With r2SCAN+rVV10, we obtain for the etch step (*Ge)GeBr3 + HCl(g) → *GeH + GeBr3Cl(g) (HCl breaking the last Ge-Ge back bond; once the site has reacted with 2 Br2) on dimerized Ge(100)-(2×1) with one terminal Ge-Br bond per dimer atom (simulation box with 1.28 nm² in-plane area) (remark: includes the strain of a crowded layer; may include the relief of strain in an etched pit; other bonds change too) a zero-point correction to the reaction energy (from the separated reactants to the separated products) of 0.04 eV. With r2SCAN+rVV10, we obtain for the ligand transfer F* + SiCl(CH3)3 → Cl* + SiF(CH3)3, which hands Cl to a top Li atom (originally bonded to 5 F) on LiF(100) (periodic surface cell, 1.18 nm² in area) (remark: the product has a lower form) a zero-point correction to the reaction energy (from the separated reactants to the separated products) of 0.04 eV. Calculations on the reaction Si-O + HBr → Si-Br + H-O of one molecule with one Si-O bond in La2Si2O7 with an amorphous structure (breaking one 1.66 Å bond, chosen for its low saddle-point energy, between an attacked Si with 4 O ligands and a leaving O linking 2 Si at an angle of 123°) with r2SCAN+rVV10 (remark: a learned potential made the glass; other bonds change too) yield a zero-point correction to the reaction energy (from the free gas and the empty glass) of 0.15 eV. With r2SCAN+rVV10, we obtain for the etch step (*N)2(*NH)SiF + HF(g) + NH3(g) → (*N)2SiF2···*NH2 + NH3(g) (HF adding across the Si-N back bond (to *NH), with NH3 as the proton's relay) on amorphous Si3N4 terminated with 4.3 F atoms and 4.3 NH groups per nm² (at the Si initially bonded to F (1.59 Å) and three N (1.69, 1.80 and 1.84 Å), 1.16 nm² cell) (remark: its edge-sharing tetrahedra may be unusually reactive; one patch of a glass that a learned potential made; one site of one small amorphous model; other bonds change too; the surface is metastable, as it has a lower form) a zero-point correction to the reaction energy (from the separated reactants to the separated products) of 0.15 eV. With r2SCAN+rVV10, we obtain for the etch step F2(g) → 2 F (each on 2 Zn) (F2 breaking its F-F bond) on clean wurtzite ZnO(10-10) surface (simulation box with 1.34 nm² in-plane area) a zero-point correction to the reaction energy (from the separated reactants to the product) of 0.01 eV. Calculations on the etch step *RuCl3 + *Cl → RuCl4(g) (the Ru is an adatom, and takes Cl from the terrace) on RuAl(110) with 4.0 Cl per nm² on its terrace (periodic surface cell, 1.00 nm² in area) with r2SCAN+rVV10 (remark: a structure isn't fully relaxed; r2SCAN+rVV10's magnetism here may be an artefact; the open-shell product is less sure) yield a zero-point correction to the reaction energy (to the separated products) of -0.06 eV. With r2SCAN+rVV10, we obtain for the etch step (*Ge)2(*SiH)Ge• + ClF3(g) → (*Ge)2(*SiH)GeF + ClF2(g) (the dangling bond taking F from ClF3) on H-covered Si0.5Ge0.5(100) surface (2×1, 1 H on each dimer atom) (simulation box with 1.22 nm² in-plane area) (remark: a structure isn't fully relaxed; one random arrangement of the alloy; other bonds change too) a zero-point correction to the reaction energy (from the separated reactants to the separated products) of -0.04 eV. Calculations on the etch step *TiCl2 + HCl(g) → *TiCl2-Cl + H (on 1 O), where Cl is shared with Ti (HCl splitting its H-Cl bond) on chlorinated rutile TiO2(110), with 2.6 terminal Cl and 2.6 bridging Cl per nm² (at a site where one Ti atom starts bonded to O at 1.83, O at 1.84, O at 1.96, O at 2.01, Cl at 2.47, Cl at 2.50 Å, 1.15 nm² cell) with r2SCAN+rVV10 (remark: includes the strain of a crowded layer; other bonds change too; sensitive to the slab's thickness; the product isn't quite the equation's) yield a zero-point correction to the reaction energy (from the separated reactants to the product) of 0.18 eV. Calculations on the ligand transfer F* + SiCl2(CH3)2 → Cl* + SiFCl(CH3)2, which hands Cl to the added Zn atom (originally bonded to 5 F) on ZnF2(110) with one added ZnF2 unit (1.65 nm² cell) with r2SCAN+rVV10 (remark: the product has a lower form) yield a zero-point correction to the reaction energy (from the separated reactants to the separated products) of 0.00 eV. With r2SCAN+rVV10, we obtain for the etch step COF2(g) → COF (on 1 As) + F (on 1 In) (COF2 breaking its C-F bond) on bare In0.5Ga0.5As(110) (1.46 nm² cell) (remark: the alloy is an ordered stand-in) a zero-point correction to the reaction energy (from the separated reactants to the product) of -0.03 eV. With r2SCAN+rVV10, we obtain for the reaction TiCl4 → TiCl3* + Cl* (dissociative adsorption) on bare Al(111) (1.10 nm² cell) a zero-point correction to the reaction energy (from the separated reactants to the product) of -0.01 eV. With r2SCAN+rVV10, we obtain for the etch step (*O)SiF3 + HF(g) + HF(g) → *OH + HF(g) + SiF4(g) (HF breaking the last Si-O back bond, with a second HF as the proton's relay; once the site has reacted with 1 HF) on silanol-terminated alpha-quartz SiO2 (0001) surface, 9.7 OH nm⁻², all geminal (periodic surface cell, 1.44 nm² in area) (remark: other bonds change too) a zero-point correction to the reaction energy (from the separated reactants to the separated products) of 0.08 eV. Calculations on the reaction F* + H* → HF(g) (recombinative desorption) at the two atoms of one dimer (Si-F and Si-H) on otherwise H-covered 3C-SiC(001)-2×1 (1.52 nm² cell) with r2SCAN+rVV10 yield a zero-point correction to the reaction energy (to the separated products) of -0.08 eV.